DFT results

Task: estimate the revPBE+D3(BJ) result for the HgK2O2(100) surface (space group I4/mmm, tetragonal) (5.8 Å film).
Answer: ionization energy 2.87 eV

Task: estimate the GGA-PBEsol result for the Bi2O2Se(100) surface (space group I4/mmm, tetragonal) (3.9 Å film).
Answer: ionization energy 5.02 eV
When Bi2O2Se (I4/mmm) is measured, the ionisation energy is 5.1 eV (n-type, valence band level).

Q: What does HSEsol give for the ordered Cd0.25Zn0.75O(11-20) surface (space group P3m1, trigonal) (8.2 Å film)?
A: The ionization energy is 7.01 eV.

Q: What does GGA-PBE give for the ordered Sn0.25Si0.75(010) surface (space group Fmm2, orthorhombic) (14.4 Å film, hydrogen-capped)?
A: The ionization energy is 4.36 eV.

Q: What does LDA give for a sheet of In4TeSeS2 (space group Pm) (2 layers) (remark: doubtful)?
A: The ionization energy is 6.04 eV.

Task: estimate the r²SCAN result for the MgSiSb2(010) surface (space group Pna21, orthorhombic) (13.5 Å film).
Answer: ionization energy 5.11 eV

Q: What does GGA-PBE give for the IrSbS(100) surface (space group Pmn21, orthorhombic) (7.7 Å film)?
A: The ionization energy is 4.97 eV.

Q: What does GGA-PBE give for the SnPbTe2(110) surface (space group P4/mmm, tetragonal) (19.4 Å film)?
A: The ionization energy is 4.30 eV.

Task: estimate the GGA-PBE result for the t-HfO2(100) surface (10.8 Å film).
Answer: ionization energy 5.86 eV

Task: estimate the r²SCAN result for a sheet of WSSe (space group R3m) (1 layer) (remark: doubtful).
Answer: ionization energy 5.98 eV

Q: What does PBE+D3 give for a sheet of InSbSTe2 (space group R3m, rhombohedral) (1 layer) (remark: doubtful)?
A: The ionization energy is 5.29 eV.

Q: What does GGA-PBEsol give for the (0001) surface plane of geikielite (TiMgO3) (9.2 Å film)?
A: The ionization energy is 5.97 eV.

Task: estimate the GGA-PBE result for the ordered Cd0.75Zn0.25S0.5Se0.5(010) surface (space group Cm, monoclinic) (6.3 Å film).
Answer: ionization energy 5.76 eV

Q: What does rev-vdW-DF2 give for the ordered PbS0.5Se0.5(11-20) surface (space group R-3m, rhombohedral) (8.6 Å film)?
A: The ionization energy is 4.65 eV.

Q: What does HSEsol give for the (010) surface of Zn5S3SeTe (space group Imm2) (3.9 Å film)?
A: The ionization energy is 5.72 eV.

Q: What does HSE06@PBE give for the m-ZrO2(010) surface (7.9 Å film)?
A: The ionization energy is 4.92 eV.

Q: What does rVV10 give for the NaGeN(11-20) surface (space group P63mc, hexagonal) (9.3 Å film)?
A: The ionization energy is 3.28 eV.

Task: estimate the r2SCAN+D3(BJ) result for the CaSrSbI(110) surface (space group P4/mmm, tetragonal) (6.6 Å film).
Answer: ionization energy 4.04 eV

Task: estimate the r2SCAN+D3(BJ) result for a sheet of SiSSe (space group P3m1, trigonal) (1 layer) (remark: doubtful).
Answer: ionization energy 6.16 eV

Q: What does GGA-PBEsol give for the orthorhombic ZnSiN2(100) surface (space group Pna21, orthorhombic) (10.5 Å film)?
A: The ionization energy is 5.61 eV.

Q: What does PBE+D3(BJ) give for a sheet of ScSbSTe2 (space group R3m, rhombohedral) (1 layer) (remark: doubtful)?
A: The ionization energy is 4.04 eV.

Task: estimate the GGA-PBE result for the (11-20) surface of α-Mg3Bi2 (space group P-3m1) (4.7 Å film).
Answer: ionization energy 4.53 eV

Q: What does GGA-PBEsol give for the (010) surface of cotunnite (PbCl2) (space group Pnma) (4.5 Å film)?
A: The ionization energy is 7.16 eV.

Q: What does GGA-PBE give for the ordered ZnS0.25Se0.25Te0.5(010) surface (space group Cm, monoclinic) (8.3 Å film)?
A: The ionization energy is 5.51 eV.